Computed values

Q: What does rVV10 give for triclinic Si$_{2}$Sb$_{2}$TeSe$_{5}$ (space group P1) (under 1 GPa)?
A: The lowest optical phonon at the zone centre (negative if imaginary) is 37.67 cm⁻¹.

Q: What does DFT-r2SCAN give for trigonal TaWMo$_{2}$N$_{4}$ (space group P$\bar{3}$m1)?
A: The formation energy is -0.56 eV per atom.

Q: What does DFT-PBEsol give for PrCoCuB2 (space group F222)?
A: The density of states within about 0.4 eV of the Fermi level is 1.643 states/eV per atom, the spin polarisation near the Fermi level is 63.83 % and the largest spin moment on one atom is 1.867 μB.

Task: estimate the AM05 result for cubic PdGeTe (space group F$\bar{4}$3m).
Answer: volume 21.5 Å³ per atom

Task: estimate the DFT-PBEsol result for orthorhombic Al$_{3}$Ga$_{2}$N$_{4}$P (space group Imm2).
Answer: bulk modulus 159 GPa

Task: estimate the DFT-PBEsol result for cubic PtNiAl$_{2}$ (space group Fm$\bar{3}$m).
Answer: elastic constant C44 102.8 GPa and Poisson's ratio (Hill average) 0.380

Q: What does AK13 give for tetragonal Ca$_{4}$AsTe$_{2}$Cl (space group I4/mmm) (using the Ca$_{4}$SbTe$_{2}$Cl cell parameters)?
A: The mean electronic relative permittivity is 4.874 and the long-wavelength refractive index (mean over directions) is 2.208.

Task: estimate the HSEsol result for cubic NbVW$_{2}$ (space group F$\bar{4}$3m).
Answer: density of states within about 0.2 eV of the Fermi level 0.691 states/eV per atom, mean Fermi velocity 6.747 10⁵ m/s, shear modulus (Hill average) 48.35 GPa, Young's modulus (Hill average) 136.9 GPa, elastic constant C11 415.9 GPa and elastic constant C12 200.2 GPa